With r²SCAN, we obtain for a neutral Ti vacancy defect (Vac_{Ti}) in Ti3ZrPb4O12 (I4mm, no. 107) (2a site (0, 0, 0.77), Ti-rich conditions) an E_f of 12.6 eV.

Calculations on the (010) surface plane of Sr3SbP (Pnma, no. 62) (top layer a half layer of SrSb, then Sr) with r2SCAN+rVV10 yield an outward shift δz of outer Sr atoms with respect to mid-slab of 0.02 Å and an outward shift δz of outer Sb atoms with respect to mid-slab of -0.29 Å.

With r2SCAN+rVV10 with HSE06 band edges, we obtain for Br on Se's site in GeAsSe (C2/m) (in the growth that favours it most) (remark: further charges may be stable) a defect formation energy of the +1 charge state for EF at the valence band edge of 0.70 eV, a defect formation energy of the 0 charge state for EF at the valence band edge of 1.38 eV and a defect formation energy of the -1 charge state for EF at the valence band edge of 2.05 eV.

With HSE, we obtain for a F–F defect pair (F_{O}–F_{O}) in MgO (Fm-3m, no. 225) a total magnetization for charge state q = +2 of 0 Bohr magnetons and a total magnetization for charge state q = 0 of 0 Bohr magnetons.

Calculations on Ga on Ge's site in Ge(SO3)2 (P21/c) (in the growth that favours it most) with r2SCAN with HSE06 band edges (remark: further charges may be stable) yield a defect formation energy of the +2 charge state for EF at the valence band edge of 0.39 eV, a defect formation energy of the +1 charge state for EF at the valence band edge of 0.93 eV, a defect formation energy of the 0 charge state for EF at the valence band edge of 1.40 eV and a defect formation energy of the -1 charge state for EF at the valence band edge of 3.56 eV.

With r²SCAN, we obtain for a single gold impurity atom in Ti8ON7 (Fm-3m, no. 225) (remark: it replaces N; with a chemical potential of -2.92 eV for the replaced atom) a heat of solution with respect to the pure elemental solute of 5.34 eV.

Calculations on samarium replacing silver in cesium silver oxide CsAgO (I4/mmm, no. 139) (under the most favorable growth conditions for the defect) with r2SCAN+rVV10 with HSE06 band edges (remark: further charges may be stable) yield a defect formation energy of the +2 charge state for EF at the valence band edge of 2.35 eV, a defect formation energy of the +1 charge state for EF at the valence band edge of 3.68 eV and a defect formation energy of the 0 charge state for EF at the valence band edge of 5.89 eV.

With HSE, we obtain for interstitial Lu in Lu3AlO6 (Cmc21) a trap level Et − Ev (+3/+1) of 4.00 eV, a trap depth Ec − Et (+3/+1) of 1.79 eV, a trap level Et − Ev (+1/0) of 5.51 eV, a trap depth Ec − Et (+1/0) of 0.28 eV, a trap level Et − Ev (0/-2) of 5.63 eV and a trap depth Ec − Et (0/-2) of 0.16 eV.

With HSE, we obtain for the (100) surface plane of spinel Ga2ZnO4 (top layer a half layer of Zn, then 2 O, from the bulk band edges) an ionisation energy of 7.5 eV.

With r²SCAN, we obtain for the (010) surface plane of Ag3F8 (P21/c, no. 14) (top layer F, then Ag and F) an occupied surface-state level above the bulk VBM of 0.12 eV and a mean of the two principal surface stresses (tension positive) of -0.3 N/m.

With r2SCAN+rVV10, we obtain for a random solid solution of GeSe0.896S0.104 (Pnma, no. 62) an average germanium–sulfur nearest-neighbour (NN) separation of 2.44 Å and an average germanium–selenium nearest-neighbour (NN) separation of 2.56 Å.

Calculations on a S-on-As antisite (S_{As}) in Ga4CdAs4S (R3m, no. 160) (3a site, fractional coordinates 0, 0, 0.05, growth limit where the defect forms most readily) with r2SCAN with HSE06 band edges yield a defect formation energy of the +1 charge state for EF at the valence band edge of -0.36 eV and a defect formation energy of the 0 charge state for EF at the valence band edge of 0.87 eV.

With r²SCAN, we obtain for the (101) surface of stannite Cu2CdGeSe4 (I-42m) (ending in half a plane of Cd over Se) a mean of the two principal surface stresses (tension positive) of -0.3 N/m.

With r2SCAN+rVV10, we obtain for the (010) surface plane of BiCsGeS4 (P21/c, no. 14) (top layer a half layer of S, then a half layer of S, S, Bi, Ge, Cs2S2, Ge, Bi, S and 2 S) a calculated Eg,surf of 1.44 eV.

With HSE, we obtain for the (001) surface plane of diopside-type MgCaGe2O6 (top layer O, then O, O and Ge, from the bulk band edges) an electron affinity (EA) of 2.1 eV.

With r2SCAN+rVV10 with HSE06 band edges, we obtain for Sb on S's site in Sb2S3 (C2/m) (site 4i at 0.13 0 1.07) (remark: further charges may be stable) a PL band width W(300 K) for electron capture by the 0 state of 0.36 eV.

Calculations on LiGaN4H8 (P21/c, no. 14) with r2SCAN+rVV10 yield an energy above the convex hull of 0.0 meV/atom, an E_coh of 3.52 eV atom⁻¹ and a crystal density of 2.01 g/cm^3.

With r2SCAN with HSE06 band edges, we obtain for O vacancy in BaSi6ON8 (Imm2) (in the growth that favours it most) (remark: further charges may be stable) a defect formation energy with EF halfway between the VBM and CBM of 0.53 eV.

Calculations on a S-on-N antisite (S_{N}) in Mg4P6N12S (I-43m, no. 217) with r2SCAN with HSE06 band edges yield a trap level Et − Ev (+1/-1) of 4.38 eV and a trap depth Ec − Et (+1/-1) of 1.97 eV.

With r²SCAN, we obtain for the (101) surface plane of Al2Au3Sr (Pnma, no. 62) (top layer 2 Au, then Sr and 2 Al) a mean of the two principal surface stresses (tension positive) of 0.2 N/m.

Calculations on a neutral S vacancy defect (Vac_{S}) in EuTlS2 (R-3m, no. 166) (under sulfur-rich conditions) with r2SCAN+rVV10 yield a formation energy of the unrelaxed defect of 1.63 eV and a change in total magnetic moment of 0.4 Bohr magnetons.

Calculations on a N dopant on a S site (N_{S}) in Ac3Si2S8I (C2/c, no. 15) (Wyckoff position 8f (0.15, 0.1, 0.85)) with r2SCAN+rVV10 with HSE06 band edges (remark: further charges may be stable) yield a PL band width W(300 K) for electron capture by the 0 state of 0.52 eV.

With r²SCAN, we obtain for a vacancy–Al defect pair (Vac_{Ga}–Al_{Ga}) in monoclinic Ga2O3 (remark: Al_Ga–v_Ga(+1) can rearrange into a lower defect; Al_Ga–v_Ga can rearrange into a lower defect) a trap level Et − Ev (+1/0) of 0.06 eV.

Calculations on C on As's site in InGa2As3 (Cc) (site 4a at 0.36 0.41 0.11, in the growth that favours it most) with r2SCAN+rVV10 with HSE06 band edges yield a defect formation energy with EF halfway between the VBM and CBM of 1.81 eV.